formula, symmetry, theory, result, measured
Co₃Bi₃O₁₁, Pn-3, DFT (r2SCAN), theoretical density 9.05 g/cc; energy relative to the most stable decomposition products -10 meV/atom; cohesive energy 4.26 eV per atom; DOS(E_F) 0.18 per eV per atom, -
YCaC₄, I4₁/amd, DFT (r2SCAN), theoretical density 3.36 g/cc; energy relative to the most stable decomposition products 70 meV/atom; cohesive energy 6.36 eV per atom; DOS(E_F) 0.12 per eV per atom, -
ZnBeGe2N4, I-4, DFT (r2SCAN), theoretical density 5.59 g/cc; energy relative to the most stable decomposition products 38 meV/atom; cohesive energy 4.54 eV per atom, -
RuScGdB₆, Pbam, DFT (r2SCAN), theoretical density 6.70 g/cc; energy relative to the most stable decomposition products -66 meV/atom; cohesive energy 6.54 eV per atom; DOS(E_F) 0.10 per eV per atom, -
Bi₂Ba₂KO₇, I4/mmm, DFT (r2SCAN), theoretical density 6.91 g/cc; energy relative to the most stable decomposition products 22 meV/atom; cohesive energy 4.33 eV per atom; DOS(E_F) 0.10 per eV per atom, -
SnPbZn₁₂Nd₄Ge₄, Pmm2, DFT (r2SCAN), theoretical density 7.62 g/cc; energy relative to the most stable decomposition products 58 meV/atom; DOS(E_F) 0.15 per eV per atom, -
AlB2-type ScB2, P6/mmm, DFT (r2SCAN), theoretical density 3.67 g/cc; energy relative to the most stable decomposition products -465 meV/atom; cohesive energy 6.36 eV per atom; DOS(E_F) 0.28 per eV per atom, "density 3.665 g/cm³ (AlB2 type, calculated from lattice constants, X-ray)"
BaBe4As3, P4/mmm, DFT-PBEsol, theoretical density 4.92 g/cc; energy relative to the most stable decomposition products 131 meV/atom; DOS(E_F) 0.20 per eV per atom, -
Hg₃Cu₂SiS₆, P2₁2₁2₁, DFT (r2SCAN), theoretical density 6.02 g/cc; energy relative to the most stable decomposition products 65 meV/atom; cohesive energy 2.97 eV per atom, -
AlTbB₄, P6/mmm, DFT (r2SCAN), theoretical density 6.25 g/cc; energy relative to the most stable decomposition products 240 meV/atom; DOS(E_F) 0.24 per eV per atom, -
Os₃Ru₅Mg₈B₃₂, Pm, r2SCAN+rVV10, theoretical density 5.98 g/cc; energy relative to the most stable decomposition products 49 meV/atom; cohesive energy 5.93 eV per atom; DOS(E_F) 0.28 per eV per atom, -
Zn₂BaSb₂, Pnma, DFT (r2SCAN), theoretical density 6.08 g/cc; energy relative to the most stable decomposition products -64 meV/atom; cohesive energy 2.68 eV per atom, -
Sc3H2S2, R-3m, DFT (r2SCAN), theoretical density 3.39 g/cc; energy relative to the most stable decomposition products 10 meV/atom; cohesive energy 4.76 eV per atom; DOS(E_F) 0.35 per eV per atom, -
VTi₄N₄, I4/m, DFT (r2SCAN), theoretical density 5.35 g/cc; cohesive energy 6.45 eV per atom; DOS(E_F) 0.351 per eV per atom, -
NpTlO₄, P2₁/c, DFT (r2SCAN), theoretical density 8.27 g/cc; energy relative to the most stable decomposition products 36 meV/atom; cohesive energy 5.22 eV per atom, -
La3Cu3Bi4, I-43d, r2SCAN+rVV10, theoretical density 9.52 g/cc; cohesive energy 4.31 eV per atom, -